Computed values

Within PBE0-D3(BJ)//ωB97X-D3(BJ), the WO$_{2}$(CH$_{3}$O)Cl···CH$_{3}$OH precursor complex on the gas-phase protolysis pathway to WO$_{2}$(CH$_{3}$O)$_{2}$ + HCl (2S+1 = 1) (remark: not checked against measurements) is found to have an enthalpy minus the summed enthalpies of the isolated reactants, all at 298 K of -49.7 kJ/mol.
Within r²SCAN-D4//ωB97X-D3(BJ), the product complex of the gas-phase reaction MoO2(acac)2 + SiH(NH2)3 → MoH(O)2(acac) + Si(NH2)3(OC(CH3)(CHC(O)(CH3))) (singlet; second reactant: a molecular model of a hydride on nitride; surface modeled: silicon nitride; acac: acetylacetonate) (remark: not checked against measurements) is found to have an enthalpy minus the summed enthalpies of the isolated reactants, all at 298 K of -25.0 kJ/mol.
Within r²SCAN-D4//ωB97X-D3(BJ), the post-reaction complex of the ligand exchange MoI$_{4}$ + Zn(C$_{2}$H$_{5}$)$_{2}$ → Mo(C$_{2}$H$_{5}$)I$_{3}$ + Zn(C$_{2}$H$_{5}$)I in the gas phase (on the triplet surface) (remark: not checked against measurements) is found to have an enthalpy minus the summed enthalpies of the isolated reactants, all at 298 K of -113.8 kJ/mol.
Within PW6B95-D3(BJ)//ωB97X-D3(BJ), the reactant complex of the gas-phase protolysis Ta((CH3)3CN)(N(CH3)2)3 + (CH3)2NNH2 → Ta(CH3N(CH3)NH)((CH3)3CN)(N(CH3)2)2 + HN(CH3)2 (2S+1 = 1) (remark: not checked against measurements) is found to have an enthalpy minus the summed enthalpies of the isolated reactants, all at 298 K of -40.4 kJ/mol.
Within r²SCAN-D4//ωB97X-D3(BJ), an intermediate species in the vapor-phase ligand exchange of SnH$_{2}$Cl$_{2}$ with AlH$_{3}$ producing SnH$_{3}$Cl and AlH$_{2}$Cl (singlet state, after bond formation but before bond cleavage) (remark: not checked against measurements) is found to have an enthalpy minus the summed enthalpies of the isolated reactants, all at 298 K of -68.4 kJ/mol.
Within ωB97M-V//ωB97X-D3(BJ), the Ti(NH$_{2}$)Br$_{3}$···NH$_{3}$ precursor complex on the gas-phase protolysis pathway to Ti(NH$_{2}$)$_{2}$Br$_{2}$ + HBr (2S+1 = 1) (remark: not checked against measurements) is found to have an enthalpy minus the summed enthalpies of the isolated reactants, all at 298 K of -68.2 kJ/mol.
the product complex of the gas-phase protolysis Ta((CH3)3CN)(N(CH3)2)3 + N2H4 → Ta((CH3)3CN)(N(CH3)2)2(NH2NH) + HN(CH3)2 (singlet) was studied in PBE0-D3(BJ)//ωB97X-D3(BJ) (remark: not checked against measurements), where its enthalpy minus the summed enthalpies of the isolated reactants, all at 298 K equals -63.5 kJ/mol.
Within ωB97M-V//ωB97X-D3(BJ), the encounter complex of IrCl₃ and SiCl₂ preceding the gas-phase insertion that yields Ir(SiCl₃)Cl₂ (spin triplet) (remark: not checked against measurements; strong spin-orbit coupling is left out) is found to have an enthalpy minus the summed enthalpies of the isolated reactants, all at 298 K of -197.1 kJ/mol.